{"compound": "amorphous SiBCN with 8% H (modelled as Si28B24N54C8H10)", "system": "reaction Si-N + HF → Si-F + H-N of one molecule with one Si-N bond, at one 1.74 Å bond picked as typical, with the attacked Si bonded to 4 N, and the leaving N to 1 B and 2 Si at angles of 116° and 121° to the bond", "method": "PBE0-D3(BJ) on r2SCAN+rVV10 geometries", "remark": "the glass is a bond-switching model; this glass's gap and easiest reactions may be those of defects; the attacked bond doesn't fully break", "theoretical E_LUMO − E_HOMO at Γ for the TS cell [eV]": 4.21, "theoretical band gap E_g of the simulation cell (Γ point, product) [eV]": 4.15}
{"compound": "Hf2Si2O5N2 glass", "system": "reaction Hf-N + HF → Hf-F + H-N of one molecule with one Hf-N bond, one bond selected for low E_TS, r = 2.21 Å, θ(Hf–N–X) = 94°/94°/142°, nearest neighbors of attacked Hf: 3 O and 4 N, of leaving N: 2 Si and 2 Hf", "method": "PBE0-D3(BJ) on r2SCAN+rVV10 geometries", "remark": "a learned potential made the glass; the molecule splits at another bond first; the attacked bond doesn't fully break", "theoretical band gap E_g of the simulation cell (Γ point, product) [eV]": 4.73}
{"compound": "Si36N22C28H54 model of a-SiCN:H at 39 at% H", "system": "reaction Si-H + HF → Si-F + H2 of one molecule with one Si-H bond, at one 1.49 Å Si–H bond selected for a low transition-state energy, attacked Si coordinated by 1 H, 2 N and 1 C, leaving H by 1 Si", "method": "r2SCAN+rVV10", "remark": "the glass is a bond-switching model; the highest of 2 saddles", "theoretical E_LUMO − E_HOMO at Γ for the TS cell [eV]": 3.18}
{"compound": "a-SiOCN containing 11 at.% H (Si40O40N18C10H14 cell)", "system": "reaction Si-N + H2O → Si-OH + H-N of one molecule with one Si-N bond, at a representative 1.73 Å Si–N bond, attacked Si coordinated by 2 O, 1 N and 1 C, leaving N by 3 Si at 116° and 118° to the bond", "method": "PBE0-D3(BJ) on r2SCAN+rVV10 geometries", "remark": "the glass is a bond-switching model; the attacked bond doesn't fully break; a higher saddle may lie on the way", "theoretical E_LUMO − E_HOMO at Γ for the TS cell [eV]": 6.44}
{"compound": "LaAlO3 glass", "system": "reaction La-O + H2O → La-OH + H-O of one molecule with one La-O bond, one typical reaction site, bond length 2.48 Å, first shell of the attacked La: 8 O, of the leaving O: 4 La at 94°, 98° and 147° to the bond", "method": "PBE0-D3(BJ) on r2SCAN+rVV10 geometries", "remark": "a learned potential made the glass; the attacked bond doesn't fully break", "theoretical E_LUMO − E_HOMO at Γ for the TS cell [eV]": 5.92, "theoretical band gap E_g of the simulation cell (Γ point, product) [eV]": 5.85}
{"compound": "non-crystalline SiO2 with 1 mol of OH per 6 mol of Si (simulation cell Si36O75H6)", "system": "reaction Si-O + H2O → Si-OH + H-O of one molecule with one Si-O bond, for one 1.64 Å Si–O bond chosen for its low-energy transition state, attacked Si coordinated by 4 O, leaving O by 2 Si, Si–O–Si angle 120°", "method": "PBE0-D3(BJ) on r2SCAN+rVV10 geometries", "remark": "the glass is a bond-switching model", "theoretical band gap at Γ of the host cell before the molecule is added [eV]": 8.18, "theoretical E_g(Γ) of the cell in the reactant complex [eV]": 7.34, "theoretical E_LUMO − E_HOMO at Γ for the TS cell [eV]": 8.02, "theoretical band gap E_g of the simulation cell (Γ point, product) [eV]": 8.05}
{"compound": "OSG network (SiCOH) of composition Si27C18O45H54 with 1.5 silicon atoms per CH3 group", "system": "reaction Si-O + HCl → Si-Cl + H-O of one molecule with one Si-O bond, attack on Si bonded to 3 O and 1 C, cleaving one 1.65 Å bond to O that bridges 2 Si at 127°, site chosen for low TS energy", "method": "PBE0-D3(BJ) on r2SCAN+rVV10 geometries", "remark": "the glass is a bond-switching model", "theoretical band gap at Γ of the host cell before the molecule is added [eV]": 7.88, "theoretical E_g(Γ) of the cell in the reactant complex [eV]": 7.93, "theoretical E_LUMO − E_HOMO at Γ for the TS cell [eV]": 7.47, "theoretical band gap E_g of the simulation cell (Γ point, product) [eV]": 7.95}
{"compound": "methyl-terminated OSG (SiCOH) with Me/Si ≈ 0.33 (Si30C10O55H30 cell)", "system": "reaction Si-CH3 + H2O → Si-OH + CH4 of one molecule with one Si-CH3 bond, scission of one 1.83 Å bond chosen for its low-energy product, with 3 O and 1 C around the attacked silicon and 3 H and 1 Si around the leaving carbon, whose other bonds lie 109°, 112° and 113° from it", "method": "PBE0-D3(BJ) on r2SCAN+rVV10 geometries", "remark": "the glass is a bond-switching model", "theoretical band gap at Γ of the host cell before the molecule is added [eV]": 7.95, "theoretical E_g(Γ) of the cell in the reactant complex [eV]": 7.60, "theoretical E_LUMO − E_HOMO at Γ for the TS cell [eV]": 7.22, "theoretical band gap E_g of the simulation cell (Γ point, product) [eV]": 8.05}
{"compound": "Si4O5N2 glass", "system": "reaction Si-N + HF → Si-F + H-N of one molecule with one Si-N bond, attack on Si bonded to 3 N and 1 O, cleaving one 1.62 Å bond to N that bridges 2 Si at 142°, site chosen for low TS energy", "method": "PBE0-D3(BJ) on r2SCAN+rVV10 geometries", "remark": "a learned potential made the glass", "theoretical band gap at Γ of the host cell before the molecule is added [eV]": 5.80, "theoretical E_g(Γ) of the cell in the reactant complex [eV]": 6.18}
{"compound": "H-free amorphous silicon oxycarbide with 9 at.% C (Si42C10O64 model)", "system": "reaction Si-C + H2 → Si-H + H-C of one molecule with one Si-C bond, one 2.05 Å bond chosen for a low-energy saddle point, first shell 2 O + 2 C around the attacked Si and 4 Si around the leaving C, whose remaining bonds make angles of 100°, 101° and 113° with that bond", "method": "PBE0-D3(BJ) on r2SCAN+rVV10 geometries", "remark": "the glass is a bond-switching model", "theoretical band gap at Γ of the host cell before the molecule is added [eV]": 6.71, "theoretical E_g(Γ) of the cell in the reactant complex [eV]": 6.73, "theoretical E_LUMO − E_HOMO at Γ for the TS cell [eV]": 5.46, "theoretical band gap E_g of the simulation cell (Γ point, product) [eV]": 6.68}
{"compound": "hydrogenated amorphous silicon, with 10% H (modelled as H12Si108)", "system": "reaction Si-Si + NH3 → Si-NH2 + H-Si of one molecule with one Si-Si bond, at one 2.45 Å bond picked for a low product, with the attacked Si bonded to 1 H and 3 Si, and the leaving Si to 4 Si at angles of 109°, 119° and 122° to the bond", "method": "PBE0-D3(BJ) on r2SCAN+rVV10 geometries", "remark": "a learned potential made the glass", "theoretical band gap at Γ of the host cell before the molecule is added [eV]": 2.33, "theoretical E_g(Γ) of the cell in the reactant complex [eV]": 2.19, "theoretical band gap E_g of the simulation cell (Γ point, product) [eV]": 2.33}
{"compound": "borophosphosilicate glass (Si28B6P4O75, B:P:Si = 3:2:14)", "system": "reaction Si-O + H2 → Si-H + H-O of one molecule with one Si-O bond, site selected as typical, Si–O distance 1.62 Å, first shell of 4 O for the attacked Si and 2 Si for the leaving O, Si–O–Si = 136°", "method": "PBE0-D3(BJ) on r2SCAN+rVV10 geometries", "remark": "the glass is a bond-switching model", "theoretical band gap at Γ of the host cell before the molecule is added [eV]": 7.73, "theoretical E_g(Γ) of the cell in the reactant complex [eV]": 7.77, "theoretical E_LUMO − E_HOMO at Γ for the TS cell [eV]": 7.64, "theoretical band gap E_g of the simulation cell (Γ point, product) [eV]": 7.88}
{"compound": "La2O3 glass", "system": "reaction La-O + HF → La-F + H-O of one molecule with one La-O bond, one scissile bond of 2.39 Å chosen for a low-energy transition state and product, 6 O around the attacked La, 3 La around the leaving O at 105° and 106° to the scissile bond", "method": "PBE0-D3(BJ) on r2SCAN+rVV10 geometries", "remark": "a learned potential made the glass; the molecule falls apart with no barrier; the attacked bond doesn't fully break", "theoretical band gap E_g of the simulation cell (Γ point, product) [eV]": 5.74}
{"compound": "amorphous TiO2", "system": "reaction Ti-O + NH3 → Ti-NH2 + H-O of one molecule with one Ti-O bond, at one 1.82 Å bond picked as typical, with the attacked Ti bonded to 5 O, and the leaving O to 2 Ti at an angle of 146° to the bond", "method": "PBE0-D3(BJ) on r2SCAN+rVV10 geometries", "remark": "a learned potential made the glass", "theoretical band gap at Γ of the host cell before the molecule is added [eV]": 4.96, "theoretical E_g(Γ) of the cell in the reactant complex [eV]": 4.72}
{"compound": "amorphous ZrSiO4", "system": "reaction Zr-O + H2O → Zr-OH + H-O of one molecule with one Zr-O bond, at one 2.09 Å bond picked for a low transition state, with the attacked Zr bonded to 5 O, and the leaving O to 3 Zr at angles of 98° and 149° to the bond", "method": "PBE0-D3(BJ) on r2SCAN+rVV10 geometries", "remark": "a learned potential made the glass", "theoretical band gap at Γ of the host cell before the molecule is added [eV]": 6.17, "theoretical E_g(Γ) of the cell in the reactant complex [eV]": 6.20}
{"compound": "amorphous Si2N2O", "system": "reaction Si-N + NH3 → Si-NH2 + H-N of one molecule with one Si-N bond, at one 1.72 Å bond picked as typical, with the attacked Si bonded to 4 N, and the leaving N to 3 Si at angles of 118° and 128° to the bond", "method": "PBE0-D3(BJ) on r2SCAN+rVV10 geometries", "remark": "a learned potential made the glass; the attacked bond doesn't fully break", "theoretical E_LUMO − E_HOMO at Γ for the TS cell [eV]": 5.24, "theoretical band gap E_g of the simulation cell (Γ point, product) [eV]": 5.23}